Calculated properties

DFT-HSE06 run on K2CaPbBr6 (R3) finished: formation energy per atom = -1.78 eV atom⁻¹
rev-vdW-DF2 run on Nb8Ir (I4/mmm) (remark: doubtful: it includes the strain energy of another functional's geometry) finished: formation energy per atom = -0.18 eV atom⁻¹
rVV10 run on Se2SnZn (#186) finished: formation energy per atom = -0.43 eV atom⁻¹
DFT (LDA) run on Br3Cl3GeRbSc (#1) (remark: doubtful: it relaxed to a cell whose proportions differ from the given one's by over 8%) finished: formation energy per atom = -1.75 eV atom⁻¹
r2SCAN+rVV10 run on P2Sn2Te5 (#164) finished: formation energy per atom = 0.02 eV atom⁻¹
SevenNet-0 (machine-learned potential) run on N2NbTa (#157) finished: formation energy per atom = -0.94 eV atom⁻¹
PET-MAD-S 1.6 (machine-learned potential) run on AgLaYZn (#216) finished: formation energy per atom = -0.33 eV atom⁻¹
DFT (LDA) run on GeO4Zr (#88) finished: formation energy per atom = -2.96 eV atom⁻¹
DFT-HSE06 run on BaInPdZn (#160) finished: formation energy per atom = -0.56 eV atom⁻¹
PET-OMAD-S (machine-learned potential) run on GeH3K (#160) finished: formation energy per atom = -0.12 eV atom⁻¹
LAK run on Ag2AuIn (#119) (remark: doubtful: it includes the strain energy of another functional's geometry) finished: formation energy per atom = -0.04 eV atom⁻¹
DFT-r2SCAN run on Cs2NbOF5 (I4mm) finished: formation energy per atom = -3.26 eV atom⁻¹
SevenNet-0 (machine-learned potential) run on CuNiPdSn2 (#156) finished: formation energy per atom = -0.20 eV atom⁻¹
PET-OMat-S (machine-learned potential) run on ClIMg4N2 (#166) finished: formation energy per atom = -0.96 eV atom⁻¹
DFT (LDA) run on Hf3ZrMo2N6 (P-6m2) (remark: doubtful: it includes the strain energy of another functional's geometry) finished: formation energy per atom = -1.76 eV atom⁻¹
DFT-PBEsol run on Ge2Si3Sn5 (#160) finished: formation energy per atom = 0.16 eV atom⁻¹
DFT-r2SCAN run on F6MoPb (#148) (remark: doubtful: it relaxed to a cell whose proportions differ from the given one's by over 8%) finished: formation energy per atom = -2.64 eV atom⁻¹
rVV10 run on Ge3Se2SnTe2 (#160) finished: formation energy per atom = -0.24 eV atom⁻¹
DFT (LDA) run on Ti2S3Te (P3m1) (remark: doubtful: it includes the strain energy of another functional's geometry) finished: formation energy per atom = -1.24 eV atom⁻¹
DFT-r2SCAN run on Al4PAs2Sb (R3m) finished: formation energy per atom = -0.52 eV atom⁻¹
DFT-HSE06 run on Co2Ga3Ni (#123) finished: formation energy per atom = -0.18 eV atom⁻¹
optB86b-vdW run on Cu2LaNi3 (#191) finished: formation energy per atom = -0.27 eV atom⁻¹; vs experiment: formation enthalpy = -128.3 kJ/mol (298 K)
rev-vdW-DF2 run on SnPb5C4Ge2 (P1) (remark: doubtful: it includes the strain energy of another functional's geometry) finished: formation energy per atom = 1.08 eV atom⁻¹
r2SCAN+SOC run on AlAu2Pt (#140) (remark: doubtful: it includes the strain energy of another functional's geometry) finished: formation energy per atom = -0.36 eV atom⁻¹
OFR2 run on MoP4TaW2 (#38) finished: formation energy per atom = -0.61 eV atom⁻¹
DFT-r2SCAN run on AsO6PbV (#149) finished: formation energy per atom = -1.80 eV atom⁻¹
DFT-r2SCAN run on Ni2TeY2 (#187) finished: formation energy per atom = -0.87 eV atom⁻¹
DFT (LDA) run on SrIrGe3 (I4mm) finished: formation energy per atom = -0.61 eV atom⁻¹
DFT-HSE06 run on Pt5Rh (P-62m) finished: formation energy per atom = 0.05 eV atom⁻¹
r2SCAN+D3(BJ) run on Zn4TeSeCl4 (C2/m) finished: formation energy per atom = -0.91 eV atom⁻¹
AM05 run on CuInSrZn2 (#44) finished: formation energy per atom = -0.12 eV atom⁻¹
MACE-MPA-0 (machine-learned potential) run on Li2O (#136) finished: formation energy per atom = -1.86 eV atom⁻¹; vs experiment: Li2O (cubic, Fm-3m): formation enthalpy = -597.9 kJ/mol (298.15 K)